Computed values

Ge3Si in P3m1 / HSE06 / computed E_gap 0.7 eV